Calculated properties

1. MoCo2Zn (Fm-3m): r²SCAN magnetisation 0.48 T, spin polarisation at Fermi level 72 %
2. PuFe2AsN (Cmcm): r²SCAN magnetisation 0.18 T, spin polarisation at Fermi level -51 %
3. ScZr4TiSi4 (P4/m): r²SCAN magnetisation 0.077 T, spin polarisation at Fermi level 16 %
4. K3CrF6 (No. 225): r²SCAN+U magnetisation 0.21 T
5. SrMnAsO6 (No. 149): r²SCAN+U magnetisation 0.21 T, spin polarisation at Fermi level 100 %
6. FeNi6Rh2 (C2/m): r²SCAN magnetisation 1.06 T, spin polarisation at Fermi level -66 %
7. CsSrPuBr6 (No. 163): r²SCAN+U magnetisation 0.14 T
8. SrW4O12 (Im-3m): r²SCAN+U magnetisation 0.023 T, spin polarisation at Fermi level 2 %
9. Sr2FeSnO6 (No. 225): r²SCAN+U magnetisation 0.37 T, spin polarisation at Fermi level 100 %
10. LaHg2 (P6/mmm): r²SCAN magnetisation 0.032 T, spin polarisation at Fermi level 22 %
11. C4H12Cl2CuN20 (No. 104): r²SCAN+rVV10 magnetisation 0.030 T
12. BaCr(PO4)2 (No. 147): r²SCAN+U magnetisation 0.15 T